Within scalar-relativistic Hartree-Fock, an isolated pair of neutral He and In atoms (lowest electronic state found, relative to the separate atoms) (remark: not checked against measurements) is found to have an energy relative to the separated atoms at R = 0.7 Å of 84.45 eV, an energy relative to the separated atoms at R = 0.8 Å of 55.08 eV, an energy relative to the separated atoms at R = 0.9 Å of 36.14 eV, an energy relative to the separated atoms at R = 1 Å of 23.68 eV, an energy relative to the separated atoms at R = 1.1 Å of 15.66 eV and an energy relative to the separated atoms at R = 1.2 Å of 10.49 eV.
Within scalar-relativistic Hartree-Fock, a free pair of neutral krypton and technetium atoms (lowest electronic state found, relative to the separate atoms) (remark: not checked against measurements) is found to have an energy relative to the separated atoms at R = 0.7 Å of 758.0 eV, an energy relative to the separated atoms at R = 0.8 Å of 477.4 eV, an energy relative to the separated atoms at R = 0.9 Å of 307.2 eV, an energy relative to the separated atoms at R = 1 Å of 199.7 eV, an energy relative to the separated atoms at R = 1.1 Å of 130.6 eV and an energy relative to the separated atoms at R = 1.2 Å of 87.46 eV.
a free pair of neutral hydrogen and nitrogen atoms (lowest electronic state found, relative to the separate atoms) was studied in scalar-relativistic PBE0 (remark: not checked against measurements), where its energy relative to the separated atoms at R = 0.25 Å equals 140.2 eV, its energy relative to the separated atoms at R = 0.3 Å equals 94.72 eV, its energy relative to the separated atoms at R = 0.35 Å equals 64.58 eV, its energy relative to the separated atoms at R = 0.4 Å equals 44.03 eV, its energy relative to the separated atoms at R = 0.45 Å equals 29.74 eV and its energy relative to the separated atoms at R = 0.5 Å equals 19.68 eV.
Within scalar-relativistic CCSD(T), a free pair of neutral aluminum and zirconium atoms (lowest electronic state found, relative to the separate atoms) (remark: not checked against measurements) is found to have an energy relative to the separated atoms at R = 0.25 Å of 6000.0 eV, an energy relative to the separated atoms at R = 0.3 Å of 3907.1 eV, an energy relative to the separated atoms at R = 0.35 Å of 2682.5 eV, an energy relative to the separated atoms at R = 0.4 Å of 1927.7 eV, an energy relative to the separated atoms at R = 0.45 Å of 1425.0 eV and an energy relative to the separated atoms at R = 0.5 Å of 1053.8 eV.
Within scalar-relativistic MP2, a free pair of neutral sodium and lutetium atoms (lowest electronic state found, relative to the separate atoms) (remark: not checked against measurements) is found to have an energy relative to the separated atoms at R = 2 Å of 3.401 eV, an energy relative to the separated atoms at R = 2.2 Å of 2.146 eV, an energy relative to the separated atoms at R = 2.4 Å of 1.260 eV, an energy relative to the separated atoms at R = 2.6 Å of 0.671 eV, an energy relative to the separated atoms at R = 2.8 Å of 0.301 eV and an energy relative to the separated atoms at R = 3 Å of 0.078 eV.
Within scalar-relativistic ωB97M-V, a free pair of neutral argon and zinc atoms (lowest electronic state found, relative to the separate atoms) (remark: not checked against measurements) is found to have an energy relative to the separated atoms at R = 3 Å of 0.128 eV, an energy relative to the separated atoms at R = 3.25 Å of 0.048 eV and an energy relative to the separated atoms at R = 3.5 Å of 0.011 eV.
Within scalar-relativistic ωB97M-V, an isolated pair of neutral Ne and Mn atoms (lowest electronic state found, relative to the separate atoms) (remark: not checked against measurements) is found to have an energy relative to the separated atoms at R = 0.9 Å of 72.01 eV, an energy relative to the separated atoms at R = 1 Å of 46.93 eV, an energy relative to the separated atoms at R = 1.1 Å of 30.18 eV, an energy relative to the separated atoms at R = 1.2 Å of 19.54 eV, an energy relative to the separated atoms at R = 1.3 Å of 12.95 eV and an energy relative to the separated atoms at R = 1.4 Å of 8.316 eV.
an isolated pair of neutral Mo and Sn atoms (lowest electronic state found, relative to the separate atoms) was studied in scalar-relativistic ωB97M-V (remark: not checked against measurements), where its energy relative to the separated atoms at R = 0.35 Å equals 8308.9 eV, its energy relative to the separated atoms at R = 0.4 Å equals 5696.3 eV, its energy relative to the separated atoms at R = 0.45 Å equals 4074.1 eV, its energy relative to the separated atoms at R = 0.5 Å equals 3020.6 eV, its energy relative to the separated atoms at R = 0.6 Å equals 1737.4 eV and its energy relative to the separated atoms at R = 0.7 Å equals 1011.7 eV.
Within scalar-relativistic CCSD(T), a free pair of neutral carbon and zinc atoms (lowest electronic state found, relative to the separate atoms) (remark: not checked against measurements) is found to have an energy relative to the separated atoms at R = 0.9 Å of 43.62 eV, an energy relative to the separated atoms at R = 1 Å of 27.87 eV, an energy relative to the separated atoms at R = 1.1 Å of 17.51 eV, an energy relative to the separated atoms at R = 1.2 Å of 10.64 eV, an energy relative to the separated atoms at R = 1.3 Å of 6.099 eV and an energy relative to the separated atoms at R = 1.4 Å of 3.298 eV.
a pair of neutral Ga atoms in vacuum (lowest electronic state found, relative to the separate atoms) was studied in scalar-relativistic r²SCAN (remark: not checked against measurements), where its energy relative to the separated atoms at R = 2 Å equals -0.672 eV and its energy relative to the separated atoms at R = 2.2 Å equals -1.385 eV.
Within scalar-relativistic MP2, an isolated pair of neutral Te and Hg atoms (lowest electronic state found, relative to the separate atoms) (remark: not checked against measurements) is found to have an energy relative to the separated atoms at R = 2.6 Å of -0.166 eV.
an isolated pair of neutral Pd and Ta atoms (lowest electronic state found, relative to the separate atoms) was studied in scalar-relativistic r²SCAN (remark: not checked against measurements; lacks spin-orbit coupling, which matters here), where its energy relative to the separated atoms at R = 1.1 Å equals 139.6 eV, its energy relative to the separated atoms at R = 1.2 Å equals 85.29 eV, its energy relative to the separated atoms at R = 1.3 Å equals 51.36 eV, its energy relative to the separated atoms at R = 1.4 Å equals 30.16 eV, its energy relative to the separated atoms at R = 1.5 Å equals 16.91 eV and its energy relative to the separated atoms at R = 1.6 Å equals 8.670 eV.